formula & system & functional & remark & result \\
\hline
AlN(10$\bar{1}$0) (initially clean) + 6.5 HCl(ads) per nm² & reaction HCl(g) → HCl(surface, split or whole), 0.93 nm² supercell & rev-vdW-DF2//r2SCAN+rVV10 & not checked against measurements & mean reaction energy (from zero up to this coverage) -3.01 eV; mean reaction energy (from 4.3 per nm² up to this coverage) -2.39 eV \\
GaN(10$\bar{1}$0) (initially clean) + 1.0 HCl(ads) per nm² & reaction HCl(g) → HCl(surface, split or whole), 0.99 nm² supercell & rev-vdW-DF2//r2SCAN+rVV10 & not checked against measurements & mean reaction energy (from zero up to this coverage) -2.87 eV \\
initially unpassivated, dimerized silicon (100) in the buckled p(2×2) structure, after adsorbing 10.2 fluorine atoms per nm² & reaction F(g) → F(surface), 1.18 nm² supercell & RPBE//r2SCAN+rVV10 & r2SCAN+rVV10 missed its lab check on metals; a rebuilt layer, which a real surface needn't reach & mean reaction energy (from zero up to this coverage) -5.11 eV \\
rearranged form of amorphous Si3N4 with F and NH, after replacing 2.6 N per nm² by 3 F each & reaction N(surface) + 3 HF(g) → 3 F(surface) + NH3(g), 1.16 nm² supercell & RPBE//r2SCAN+rVV10 & not checked against measurements; a rebuilt layer, which a real surface needn't reach; its edge-sharing tetrahedra may be unusually reactive; one patch of a glass that a learned potential made & mean reaction energy (from zero up to this coverage) -3.44 eV; mean reaction energy (from 1.7 per nm² up to this coverage) -2.86 eV \\
initially bare NiAl(110), after adsorbing 17.3 S per nm² & reaction H2S(g) → S(surface) + H2(g), 0.92 nm² cell & rev-vdW-DF2//r2SCAN+rVV10 & r2SCAN+rVV10 missed its lab check; a rebuilt layer, which a real surface needn't reach; r2SCAN+rVV10's magnetism here may be an artefact & mean reaction energy (from zero up to this coverage) -1.11 eV \\
GaAs(110) (initially clean) + 4.4 HF(ads) per nm² & reaction HF(g) → HF(surface, split or whole), 1.35 nm² supercell & HSE06//r2SCAN+rVV10 & r2SCAN+rVV10 missed its lab check on metals & mean reaction energy (from zero up to this coverage) -0.87 eV; mean reaction energy (from 2.2 per nm² up to this coverage) -0.93 eV \\
(010) surface of NiSi (indexed in Pnma with b as the shortest axis), initially clean, following adsorption of 10.6 iodine atoms per nm² & reaction 1/2 I2(g) → I(surface), 1.13 nm² supercell & rev-vdW-DF2//r2SCAN+rVV10 & not checked against measurements; a rebuilt layer, which a real surface needn't reach; the starting surface has a lower form & mean reaction energy (from zero up to this coverage) -1.01 eV; mean reaction energy (from 7.1 per nm² up to this coverage) -0.16 eV \\
initially bare TiN(100), after adsorbing 2.8 Cl per nm² & reaction Cl(g) → Cl(surface), 0.71 nm² cell & RPBE//r2SCAN+rVV10 & not checked against measurements & mean reaction energy (from zero up to this coverage) -3.44 eV \\
rearranged F-containing amorphous Al$_2$O$_3$ after replacement of 0.9 O/nm² with 2 F each & reaction O(surface) + 2 HF(g) → 2 F(surface) + H2O(g), 1.11 nm² supercell & rev-vdW-DF2//r2SCAN+rVV10 & not checked against measurements; one patch of a glass that a learned potential made & mean reaction energy (from zero up to this coverage) -1.36 eV \\
OH-terminated a-SiO$_2$ (rearranged) after substitution of Cl for 4.1 OH per nm² & reaction OH(surface) + HCl(g) → Cl(surface) + H2O(g), 1.45 nm² supercell & rev-vdW-DF2//r2SCAN+rVV10 & not checked against measurements; a rebuilt layer, which a real surface needn't reach; one patch of a glass that a learned potential made & mean reaction energy (from zero up to this coverage) 0.21 eV; mean reaction energy (from 2.8 per nm² up to this coverage) 0.26 eV \\
initially bare Ru(0001), after adsorbing 4.0 S per nm² & reaction H2S(g) → S(surface) + H2(g), 0.76 nm² cell & RPBE//r2SCAN+rVV10 & r2SCAN+rVV10 missed its lab check & mean reaction energy (from zero up to this coverage) -2.13 eV \\
Cu(110) surface carrying 2.8 adsorbed sulfur atoms per nm², with no termination before adsorption & reaction S(g) → S(surface), 0.72 nm² supercell & r2SCAN+rVV10 & this method missed its lab check & mean reaction energy (from zero up to this coverage) -5.22 eV \\
initially bare Ir(111), after adsorbing 15.7 Br per nm² & reaction HBr(g) → Br(surface) + 1/2 H2(g), 0.76 nm² cell & r2SCAN+rVV10 & this method missed its lab check; a rebuilt layer, which a real surface needn't reach & mean reaction energy (from zero up to this coverage) -0.57 eV \\
Al(110) surface carrying 26.7 adsorbed fluorine atoms per nm², with no termination before adsorption & reaction F(g) → F(surface), 0.90 nm² supercell & r2SCAN+rVV10 & this method missed its lab check; a rebuilt layer, which a real surface needn't reach & mean reaction energy (from zero up to this coverage) -5.83 eV \\
clean amorphous HfO$_2$ surface after O-to-S exchange at 2.5 sites per nm² & reaction O(surface) + 1/2 S2(g) → S(surface) + 1/2 O2(g), 1.20 nm² supercell & r2SCAN+rVV10 & not checked against measurements; a rebuilt layer, which a real surface needn't reach; one patch of a glass that a learned potential made & mean reaction energy (from zero up to this coverage) 1.51 eV \\
hydroxylated bixbyite In$_2$O$_3$ (111) surface, bridging OH density 3.4 nm⁻², following replacement of 3.4 OH nm⁻² by Br & reaction OH(surface) + 1/2 Br2(g) → Br(surface) + 1/2 O2(g) + 1/2 H2(g), 1.78 nm² supercell & RPBE//r2SCAN+rVV10 & not checked against measurements & mean reaction energy (from zero up to this coverage) 1.22 eV \\
4H-SiC(0001), with one H on each top Si atom, after adsorbing 6.1 O per nm² & reaction O(g) → O(surface), 0.98 nm² supercell & HSE06//r2SCAN+rVV10 & r2SCAN+rVV10 missed its lab check on metals; a rebuilt layer, which a real surface needn't reach; on the hexagonally stacked one of this polytype's two terraces; this coverage is unstable against its neighbours, or a lower structure was missed & mean reaction energy (from zero up to this coverage) -6.39 eV \\
La$_2$O$_3$ (0001) facet (hexagonal phase, hydroxylated with OH, rearranged) with Br in place of OH at an areal density of 2.5 nm⁻² & reaction OH(surface) + 1/2 Br2(g) → Br(surface) + 1/2 O2(g) + 1/2 H2(g), 1.20 nm² supercell & HSE06//r2SCAN+rVV10 & not checked against measurements; a rebuilt layer, which a real surface needn't reach & mean reaction energy (from zero up to this coverage) 0.87 eV \\
fluorinated wurtzite ZnO(0001) surface with an initial bridging F coverage of 5.6 nm⁻² and 1.8 O atoms per nm² each replaced by 2 F atoms & reaction O(surface) + F2(g) → 2 F(surface) + 1/2 O2(g), 1.08 nm² supercell & RPBE//r2SCAN+rVV10 & not checked against measurements; a rebuilt layer, which a real surface needn't reach; the polar slab has an unscreened field & mean reaction energy (from zero up to this coverage) -4.34 eV \\
initially bare anatase TiO2(101), after adsorbing 2.6 HCl per nm² & reaction HCl(g) → HCl(surface, split or whole), 1.16 nm² cell & HSE06//r2SCAN+rVV10 & not checked against measurements & mean reaction energy (from zero up to this coverage) -0.93 eV; mean reaction energy (from 1.7 per nm² up to this coverage) -0.94 eV \\
initially bare InP(110), after adsorbing 2.0 HBr per nm² & reaction HBr(g) → HBr(surface, split or whole), 1.47 nm² cell & RPA@PBEsol//r2SCAN+rVV10 & r2SCAN+rVV10 missed its lab check on metals & mean reaction energy (from zero up to this coverage) -1.68 eV \\
initially bare Mo(100), after adsorbing 15.2 S per nm² & reaction S(g) → S(surface), 0.79 nm² cell & RPBE//r2SCAN+rVV10 & r2SCAN+rVV10 missed its lab check; a rebuilt layer, which a real surface needn't reach; r2SCAN+rVV10's magnetism here may be an artefact & mean reaction energy (from zero up to this coverage) -4.63 eV \\
S-substituted monoclinic ZrO$_2$($\bar{1}$11) (6.8 O/nm² replaced, initially bare surface) & reaction O(surface) + 1/2 S2(g) → S(surface) + 1/2 O2(g), 1.33 nm² supercell & RPBE//r2SCAN+rVV10 & not checked against measurements & mean reaction energy (from zero up to this coverage) 1.99 eV \\
rearranged form of bare β-Ga2O3(010), after replacing 10.2 O per nm² by S & reaction O(surface) + H2S(g) → S(surface) + H2O(g), 1.37 nm² cell & rev-vdW-DF2//r2SCAN+rVV10 & not checked against measurements; a rebuilt layer, which a real surface needn't reach & mean reaction energy (from zero up to this coverage) -0.58 eV; mean reaction energy (from 7.3 per nm² up to this coverage) -0.07 eV \\
initially bare Ge(100), with buckled dimers (p(2×2)), after adsorbing 6.3 O per nm² & reaction 1/2 O2(g) → O(surface), 1.28 nm² cell & rev-vdW-DF2//r2SCAN+rVV10 & r2SCAN+rVV10 missed its lab check on metals; a rebuilt layer, which a real surface needn't reach & mean reaction energy (from zero up to this coverage) -2.66 eV; mean reaction energy (from 3.1 per nm² up to this coverage) -2.70 eV \\
initially bare a-InGaZnO$_4$ with 12.0 HF adsorbed per nm² & reaction HF(g) → HF(surface, split or whole), 1.16 nm² supercell & HSE06//r2SCAN+rVV10 & not checked against measurements; a rebuilt layer, which a real surface needn't reach; one patch of a glass that a learned potential made & mean reaction energy (from zero up to this coverage) -1.19 eV; mean reaction energy (from 7.7 per nm² up to this coverage) -0.87 eV \\
Si0.5Ge0.5(100)-(2×1), with one Cl on each dimer atom, after replacing 3.3 Cl per nm² by F & reaction Cl(surface) + HF(g) → F(surface) + HCl(g), 1.23 nm² cell & RPBE//r2SCAN+rVV10 & r2SCAN+rVV10 missed its lab check on metals; one random arrangement of the alloy & mean reaction energy (from zero up to this coverage) -0.24 eV; mean reaction energy (from 1.6 per nm² up to this coverage) -0.24 eV \\
W(110) surface carrying 7.1 adsorbed fluorine atoms per nm², with no termination before adsorption & reaction F(g) → F(surface), 0.85 nm² supercell & r2SCAN+rVV10 & this method missed its lab check & mean reaction energy (from zero up to this coverage) -5.08 eV \\
RuAl(110) slab, initially bare, with N surface coverage of 4.0 atoms per square nanometre & reaction 1/2 N2(g) → N(surface), 1.00 nm² supercell & rev-vdW-DF2//r2SCAN+rVV10 & r2SCAN+rVV10 missed its lab check; r2SCAN+rVV10's magnetism here may be an artefact & mean reaction energy (from zero up to this coverage) -0.78 eV; mean reaction energy (from 1.0 per nm² up to this coverage) -0.75 eV \\
initially bare Pt(111), after adsorbing 3.7 Cl per nm² & reaction HCl(g) → Cl(surface) + 1/2 H2(g), 0.80 nm² cell & RPBE//r2SCAN+rVV10 & r2SCAN+rVV10 missed its lab check; r2SCAN+rVV10's magnetism here may be an artefact & mean reaction energy (from zero up to this coverage) -0.01 eV \\
monolayer MoS2, after replacing 2.9 S per nm² by Cl & reaction S(surface) + 1/2 Cl2(g) → Cl(surface) + 1/2 S2(g), 1.40 nm² cell & rev-vdW-DF2//r2SCAN+rVV10 & not checked against measurements & mean reaction energy (from zero up to this coverage) 1.64 eV \\
chlorine-modified Y$_2$O$_3$(111) (bixbyite, bare starting surface, 4.6 substitutions/nm², each replacing one O with 2 Cl) & reaction O(surface) + Cl2(g) → 2 Cl(surface) + 1/2 O2(g), 1.94 nm² supercell & HSE06//r2SCAN+rVV10 & not checked against measurements; a rebuilt layer, which a real surface needn't reach & mean reaction energy (from zero up to this coverage) -1.71 eV \\